DFT results

| formula | space group | system | functional | total magnetic moment per atom [μB per atom] |
|---|---|---|---|---|
| CaFe2S4 | I4/m | - | LDA+U | 0.00 |
| CrF6Zn | R-3 | uniaxially strained by +2.4% along [0001], zero transverse strain | r²SCAN | 0.25 |
| Co10NbTa | C2/m | - | r²SCAN+rVV10 | 1.07 |
| S2Se2SnV | P-3m1 | - | r²SCAN+rVV10 | 0.17 |
| CuGe2MnY | I-4m2 | +0.75% strain applied along the [110] axis | HISS | 0.82 |
| BaC6Fe2Sr | Fm-3m | fixed BaSrFe2O6 cell | PBEsol+SOC | 0.44 |
| Fe2InNi2 | R-3m | - | HSE12s | 1.78 |
| N3VZr2 | C2/m | - | AM05 | 0.23 |
| L12 Fe3Ga | - | -2% biaxial strain parallel to (001) | HSE03 | 2.11 |
| La2CoNiO6 | R-3 | +3.6% shear strain between [11-20] and [1-100] | HSE | 0.30 |
| F4MoN2 | P-1 | - | optB88-vdW | 0.29 |
| Fe5SiAs | P4/mmm | -2% biaxial strain in the (001) plane | GGA-PBEsol | 1.28 |